Q: What does LDA give for orthorhombic PtZrSi in Pnma, No. 62 (+3.6% uniaxial strain along [100])?
A: The computed bandgap is 0.00 eV.

Task: estimate the PET-OMat-S (machine-learned potential) result for tetragonal SnAl4Pt in P4/mmm, No. 123.
Answer: compression modulus 78 GPa

Task: estimate the HSE06+BSE result for rhombohedral S (at 2 GPa).
Answer: binding energy E_b of the lowest-energy direct exciton 0.482 eV and n at 589 nm including e–h interaction 2.682
Experimentally, S (α, orthorhombic, Fddd) at ambient pressure has a refractive index of 2.0377 (at 589 nm, orthorhombic).

Q: What does r²SCAN+rVV10 give for CdSnN2 in I41/amd?
A: The electronic density of states near the Fermi level (within about 0.2 eV) is 0.048 states/eV per atom.

Task: estimate the r²SCAN result for cubic MgAu2Gd in Fm-3m, No. 225.
Answer: net magnetic moment μ 1.84 Bohr magnetons per atom

Task: estimate the MACE-MPA-0 (machine-learned potential) result for rhombohedral GaPd6 in R-3, No. 148 (remark: doubtful: the cell is unstable against strain in DFT).
Answer: C11 231.3 GPa, C12 128.3 GPa, C13 92.39 GPa, C33 230.8 GPa and C44 17.96 GPa

Task: estimate the HSE06 result for Ni3AuInBi in P-6m2.
Answer: lowest ω_opt(Γ) (< 0 if imaginary) -51.47 cm^-1

Task: estimate the GGA-PBEsol result for layered NbLiO2 (-2.4% uniaxial strain along [11-20]).
Answer: electron effective mass m* 1.33 m_0

Q: What does GGA-PBEsol give for Li3MoO3H3 in R3?
A: The a-axis length is 5.145 Å, the lattice parameter c is 12.82 Å, the crystal density is 2.845 g cm⁻³ and the mean nearest-neighbor separation is 1.873 Å.

Q: What does vdW-DF give for trigonal SnReS2Se2 in P-3m1, No. 164?
A: The electronic density of states near the Fermi level (within about 0.2 eV) is 0.524 states/eV per atom, the degree of spin polarisation around E_F is 58.52 % and the max. atomic spin moment m_s is 0.886 μB.

Task: estimate the SevenNet-0 (machine-learned potential) result for orthorhombic ordered W0.5Mo0.5IrCo2 in Amm2, No. 38.
Answer: atomic volume 12.8 Å³/atom

Task: estimate the r²SCAN result for rhombohedral TiBiO3 in R-3c, No. 167.
Answer: formation enthalpy -2.21 eV/atom

Task: estimate the SevenNet-l3i5 (machine-learned potential) result for Zr3PO in R-3 (R-3 order with 62% unlike pairs).
Answer: atomic volume 17.9 Å³/atom

Task: estimate the HSE06 result for monoclinic CdCu2GeS3Te in Cm, No. 8.
Answer: computed bandgap 1.31 eV

Q: What does PBEsol+D3(BJ) give for hexagonal BaS in P63mc, No. 186?
A: The computed lowest direct band-gap energy E_dir is 2.594 eV.
When BaS (NaCl structure, Fm-3m) is measured, the smallest direct gap is 3.94 eV (2 K, at X).

Task: estimate the GGA-PBEsol result for Rb2LiScH6 in Fm-3m.
Answer: Debye temperature Θ_D from the average sound velocity 340.2 K

Task: estimate the HSE06 result for double perovskite WCdBa2O6 in Fm-3m, No. 225.
Answer: computed bandgap 4.62 eV

Q: What does evGW0@r²SCAN give for low cristobalite (SiO2)?
A: The computed bandgap is 9.29 eV.
Measurements on SiO2 (amorphous, fused silica) find a band gap of 9.0 eV (298 K).

Task: estimate the GGA-PBEsol result for orthorhombic IrY3 in Cmcm, No. 63.
Answer: electronic density of states near the Fermi level (within about 0.2 eV) 1.184 states/eV per atom

Q: What does WC give for orthorhombic SnSb3 in Pmm2, No. 25 (remark: doubtful)?
A: The Fermi velocity averaged over the Fermi surface is 6.313 10⁵ m/s.

Q: What does PET-OMat-S (machine-learned potential) give for tetragonal Cs2GeClBr5 in I4mm, No. 107 (remark: without LO-TO splitting)?
A: The maximum zone-center phonon frequency (no LO-TO splitting) is 259 cm^-1.

Q: What does PET-MAD-S 1.6+D3(BJ) (machine-learned potential) give for monoclinic C14H8N2 in P21, No. 4 (remark: without LO-TO splitting)?
A: The maximum zone-center phonon frequency (no LO-TO splitting) is 3230 cm^-1.

Task: estimate the r²SCAN+D3(BJ) result for tetragonal C6H8FNTe2 in P41, No. 76.
Answer: hole effective mass (harmonic mean over directions) 2.077 m_0

Task: estimate the EAM (force field) result for tetragonal AlCo4Ti5 in P4/mmm, No. 123 (-3% biaxial strain in the (110) plane) (remark: doubtful: it relaxed to a cell whose proportions differ from the given one's by over 8%).
Answer: atomic volume 14.4 Å³/atom